Simulation summary

* tetragonal Zn2TeSe (P-4m2, no. 115): r²SCAN+rVV10 G-modulus 27.1 GPa, Young's modulus E 70.5 GPa, ν 0.30, theoretical density 5.56 g/cm^3, bulk modulus 59.1 GPa, AU 0.75
* RuSi (C2/m): r2SCAN wavelength at the reflectance minimum 620 nm, reflectance at the dip 41 %
* monoclinic C18H13NO (C2/c, no. 15): r²SCAN+rVV10 shifted to the HSE06 gap long-wavelength limit of the optical refractive index n∞ 1.87, ion-clamped dielectric constant 3.50, refractive index n (λ = 589 nm) 1.94, long-wavelength birefringence 0.335, birefringence at a wavelength of 589 nm 0.419, Abbe number (νd) 15
* hexagonal CaMg6In4 (P-6m2, no. 187): r2SCAN density of states at the Fermi level 0.31 per eV per atom
* CuGeTe4 (C2/m): r²SCAN+rVV10 CIE 1976 lightness 92, a* coordinate in CIELAB color space -2, b* 11, chroma C* 11
* monoclinic Zr2Al3Si2 (C2/m, no. 12): r2SCAN plasma energy 4.33 eV, root mean square (RMS) electron velocity on the Fermi surface 5.66 ×10⁵ m/s, bulk resistivity × electron mean free path 15.9 ×10⁻¹⁶ Ω m², ωp,min 4.00 eV, maximum Drude plasma frequency 4.56 eV, ρ × λ (best axis) 14.5 ×10⁻¹⁶ Ω m²
* tetragonal CoIr8 (I4/mmm, no. 139): r2SCAN relative change in magnetic moment per unit volumetric strain, (dM/M)/(dV/V) 1.74, bulk modulus 347 GPa
* tetragonal MgPd2Al (P4/mmm, no. 123): r2SCAN 4d orbital population per Pd atom (occupied states) 9.5, centre of gravity of the occupied Pd 4d states with respect to the Fermi energy -3.68 eV, 3p orbital population per Al atom (occupied states) 2.5, centre of gravity of the occupied Al 3p states with respect to the Fermi energy -3.64 eV
* monoclinic SrSn3Se4 (Pm, no. 6): r²SCAN+rVV10 E(VB) − E(VB−1) 0.25 eV
* Y2Pd2O5 (P42/m): r2SCAN formation energy per atom -2.41 eV per atom
* trigonal NaYCoCl6 (P-31c, no. 163): r²SCAN+U+rVV10 electric field gradient Vzz at Na -0.061 ×10²¹ V/m², Na quadrupolar asymmetry parameter ηQ 0.00, unsigned quadrupole coupling constant (QCC) of Na 0.152 MHz, highest nuclear quadrupole resonance frequency of sodium 0.076 MHz, electric field gradient Vzz at Y 2.56 ×10²¹ V/m², Y quadrupolar asymmetry parameter ηQ 0.00
* Sr10Mg2Fe3Mo5O30 (P-1): r²SCAN+U magnetic moment per atom 0.00 μ_B/atom